Simulation summary

Task: estimate the r²SCAN result for Ni2CuAl (space group I-4m2).
Answer: volume per atom 11 Å³ per atom

Task: estimate the HSE03 result for the In4MnRh5 (110) surface (space group No. 123) (8.9 Å film).
Answer: density of states N(E) averaged over approximately E_F ± 0.2 eV 0.426 states/eV per atom, spin polarization around the Fermi energy -11.80 % and largest atomic spin magnetic moment 4.344 Bohr magnetons

Task: estimate the HSE06 result for the Pb3SeTe2 (100) surface (space group No. 129) (11.3 Å film).
Answer: ionization potential (IP) 4.9 eV

Task: estimate the PBEsol result for Vac_{Zn}^× in Cd2Te3Zn (space group No. 1) (36-atom cell, from the pure elements).
Answer: formation energy 2.2 eV

Task: estimate the r2SCAN+rVV10 result for IPSrZr (space group No. 160).
Answer: computed band-gap energy 0.0 eV

Task: estimate the HISS result for Vac_{Cr}^× in C4CrTaZr2 (space group No. 65) (32-atom cell).
Answer: density of states N(E) averaged over approximately E_F ± 0.4 eV 0.139 states/eV per atom, spin polarization around the Fermi energy 46.64 %, net magnetic moment of the simulation cell (spin only) 5.984 Bohr magnetons and largest atomic spin magnetic moment 2.752 Bohr magnetons

Q: What does Stillinger-Weber (force field) give for Zn3SSeTe (space group Imm2) (remark: without LO-TO splitting)?
A: The top zone-centre optical mode is 426 cm⁻¹.

Task: estimate the PET-MAD-S 1.6 (machine-learned potential) result for Sn_{Si} (6-fold site) in Au3Si2Sr (space group No. 2) (1 in 8).
Answer: ΔE_sub -0.1 eV

Task: estimate the PBEsol result for the HfLi2Na2O4 (001) surface (space group No. 12) (18.4 Å film).
Answer: ionization potential (IP) 4.2 eV

Q: What does r²SCAN give for Sn_{Pt} in Cr3NPt (space group No. 221) (14.3% Sn) (remark: doubtful: the cells may be in different spin or electronic states, so their differences needn't come from the stated change)?
A: The net magnetic moment of the simulation cell (spin only) is 41.69 Bohr magnetons.

Task: estimate the HSE06 result for LaMgNi2Si2 (space group No. 164).
Answer: density of states N(E) averaged over approximately E_F ± 0.2 eV 0.483 states/eV per atom

Task: estimate the rVV10 result for Al (aluminium) (space group No. 139).
Answer: density of states N(E) averaged over approximately E_F ± 0.4 eV 0.394 states/eV per atom